Within PBE, LiCrF4 (I41md, No. 109) is found to have a total magnetic moment per atom of 0.5 μB per atom.
Within r²SCAN, Mg2BN2Cl (C2/c, No. 15) is found to have a total magnetic moment per atom of 0.0 μB per atom.
Lu3Ni2TaO9 (P212121, No. 19) was studied in r2SCAN+U, where its total magnetic moment per atom equals 0.0 μB per atom.
Ni2OF3 (Amm2, No. 38) was studied in r2SCAN+U, where its total magnetic moment per atom equals 0.0 μB per atom.
Within HSEsol, CsCaBi (P63/mmc, No. 194) is found to have a total magnetic moment per atom of 0.0 μB per atom.
Within r2SCAN+rVV10, Ba3(AsO4)As (R3m, No. 160) is found to have a total magnetic moment per atom of 0.0 μB per atom.
Within PBE, RbAsF6 (R-3, No. 148) is found to have a total magnetic moment per atom of 0.0 μB per atom.
YRh3Si2 (Imma, No. 74) was studied in r²SCAN, where its total magnetic moment per atom equals 0.0 μB per atom.
LiLa2AuO6 (R-3, No. 148) was studied in r²SCAN, where its total magnetic moment per atom equals 0.0 μB per atom.
LiBeCr4O8 (F-43m, No. 216) was studied in r2SCAN+U (remark: the magnetic order is undecided), where its total magnetic moment per atom equals 0.4 μB per atom.
LiNbO3-type PbZnO3 (R3c, No. 161) was studied in r2SCANh, where its total magnetic moment per atom equals 0.0 μB per atom.
KTl2MoF6 (Fm-3m, No. 225) was studied in r²SCAN (remark: the magnetic order is undecided), where its total magnetic moment per atom equals 0.3 μB per atom.